DFT results

PBE0 predicts that alpha-NaMnO2 has a calculated direct band gap of 4.63 eV and a volumetric mass density of 4.23 g/cm³. Experimentally, NaMnO2 (β, Pmmn) has a density of 4.2 g/cm³.